Calculated properties

We ran PBE+D3(BJ) on a bromine-on-sulfur substitution (next to 3 Mo) in WMoS₂Se₂ in No. 156 (1 in 8) (remark: doubtful) and found that its total spin moment per cell is 0.117 μ_B and its largest atomic spin magnetic moment is 0.032 μ_B. We ran DFT (PBE) on Ge₂Sn in No. 156 and found that its length of lattice vector a is 4.291 Å and its lattice parameter c is 10.51 Å. When a neutral tin vacancy defect in Mg₂SnSiN₄ in No. 82 (32-atom cell) is calculated with PW91, the total spin moment per cell is 4 μ_B and the largest atomic spin magnetic moment is 0.701 μ_B. When the (001) surface of rock-salt lead selenide in No. 225 (15.5 Å film) is calculated with DFT (PBE), the EA is 3.80 eV. When PbSe (Fm-3m) is measured, the electron affinity is 4.2 eV. We ran DFT (PBE) on Cd substituting for Ga in a sheet of InGa2Al3Te6 (1 in 6) (remark: doubtful) and found that its ionisation energy is 4.89 eV. We ran DFT (PBEsol) on the (110) surface of Sc₂InGaN₄ in No. 123 (6.7 Å film) and found that its surface formation energy is 1.02 J m-2. When Cu₃PTe₄ in No. 121 is calculated with r2SCAN meta-GGA, the length of lattice vector a is 5.924 Å and the lattice parameter c is 11.66 Å. We ran PBE+D3 on MgZnSe₂ in No. 160 and found that its lowest zone-center optical phonon frequency (negative if imaginary) is 56.44 cm⁻¹.